Computed values

When CH3CH2CHC adsorbed on the Co (0001) facet is calculated with RPBE//rev-vdW-DF2 (remark: the same calculation in rev-vdW-DF2 missed its lab check), the formation energy (against CH4(g) and H2(g)) is 4.37 eV.
We ran r²SCAN ΔSCF on F on O's site next to a vacancy of Si in Si2N2O [Cmc21] (charge -3, atom: N with 2 Si at 1.61 Å, 1.9 Å from the defect) (remark: such values missed their lab check) and found that its core-level N 1s binding-energy shift (relative to the perfect crystal) is -4.71 eV, its initial-state part of the N 1s shift (relative to the perfect crystal) is -4.51 eV and its final-state (screening) part of the N 1s shift (relative to the perfect crystal) is -0.20 eV.
We ran PBE0-D3(BJ)//ωB97X-D3(BJ) on the gas-phase dissociative ionization e⁻ + SiCpH → SiH⁺ + Cp + 2 e⁻ (remark: not checked against measurements) and found that its thermochemical threshold energy at 0 K is 11.20 eV.
We ran RPBE on O at the (21-31) twin boundary in hcp Ru (one solute atom per 0.93 nm²) (remark: the same calculation in r2SCAN missed its lab check) and found that its segregation energy from an interstitial site in bulk Ru (negative if bound) (most stable site) is -1.95 eV.
We ran ωB97M-V/SMD//B3LYP-D4 with 12 explicit outer waters on the complexation reaction [FeCl3(H2O)3] + Cl⁻ → [FeCl4]⁻ + 3 H2O in water (remark: this method missed its lab check; the method's mean absolute error on like measurements is 1.8 log units) and found that its log10 of the binding constant at 25 °C is -7.4 and its standard Gibbs energy of reaction at 25 °C is 42.3 kJ/mol.
We ran rev-vdW-DF2 on r²SCAN+rVV10 geometries on the reaction Si-CH3 + H2 → Si-H + CH4 of one molecule with one Si-CH3 bond in OSG (SiCOH) with two methyl groups per three Si atoms (modeled as Si27C18O45H54) (at one 1.83 Å bond picked as typical, with the attacked Si bonded to 3 O and 1 C, and the leaving C to 3 H and 1 Si at angles of 109°, 110° and 113° to the bond) (remark: the same calculation in r2SCAN+rVV10 missed its lab check on reaction energies; the glass is a bond-switching model) and found that its reaction energy (from the free gas and the empty glass, with the by-product removed to the gas, negative if favourable) is -0.03 eV.
When a chlorine-on-selenium substitution paired with a chlorine-on-selenium substitution in 2H-WSe2 (2H polytype, at the measured lattice, charge 0, atom: Cl with 3 W at 2.52 to 2.53 Å and 6 Se at 3.24 to 3.25 Å, part of the defect) is calculated with PBEsol ΔSCF on r²SCAN geometries (remark: such values missed their lab check, which had only other elements), the core-level Cl 2p binding-energy shift (relative to Cl on Se's site at charge +1) is -1.21 eV.
We ran DFT-HSE06 on a boron monovacancy in c-BN (charge 0, spin 3/2, about Td symmetry, nucleus: B with 4 N at 1.56 Å, 2.88 Å from the atom with the most spin, mean of 12 alike) (remark: in a test radical the isotropic part was over 25% off the all-electron value) and found that its isotropic ¹¹B hyperfine coupling a is -0.73 MHz and its axial ¹¹B hyperfine coupling b (A∥ = a + 2b) is 0.31 MHz.
We ran DFT-r2SCAN on W_In-H complex near the a-Al2O3/a-In3GaZn2O8 interface (2.5 Å into the amorphous In3GaZn2O8 from interface 1) (remark: one site in one model; one charge is only metastable; includes a wider rearrangement of the stack; its depth differs with its charge; the same calculation in HSE06 missed its lab check) and found that its transition level above valence band of amorphous In3GaZn2O8 (+4/+3) is 2.88 eV.
We ran transition-state theory on optB88-vdW//r²SCAN+rVV10 (no better than guessing on published processes) on the initial uptake of tetrakis(ethylmethylamido)hafnium after the inhibitor aniline (100 Pa; a full layer wherever it stays) on clean W(110) vs. a-Si3N4, σ(NH2) = 4.3 nm⁻², σ(NH) = 4.3 nm⁻² (precursor at 10 Pa) (remark: r2SCAN+rVV10 missed its lab check on sticking probabilities; first steps on ideal surfaces, not a film's selectivity; one patch of a glass that a learned potential made; the slab has a lower form; this approach missed its lab check on selectivity; uptake on W(110) is rough) and found that its log10 of the uptake rate on W(110) over that on Si3N4 (150 °C) is -1.4, its log10 of the uptake rate on W(110) over that on Si3N4 (250 °C) is -3.0 and its log10 of the uptake rate on W(110) over that on Si3N4 (350 °C) is -3.1.
When Mg-Ge co-doped wurtzite GaN with 12.5% Mg and 12.5% Ge on the cation sites (stress-free, one quasi-random Ga36Mg6Ge6N48 cell) is calculated with DFT-HSE06 (remark: this method missed its lab check), the calculated band gap (counting any defect levels) is 2.58 eV.
We ran PBE0-D3(BJ) on r²SCAN+rVV10 geometries on the reaction Si-F + HF → Si-F + HF of one molecule with one Si-F bond in fluorosilicate glass (SiOF) with 7% F (modelled as Si36F8O68) (at one 1.59 Å bond picked for a low product, with the attacked Si bonded to 1 F and 3 O, and the leaving F to 1 Si) (remark: the same calculation in r2SCAN+rVV10 missed its lab check on reaction energies; the glass is a bond-switching model; an exchange, so it measures only a rearrangement of the glass) and found that its reaction energy (from the free gas and the empty glass, with the by-product removed to the gas, negative if favourable) is 0.00 eV.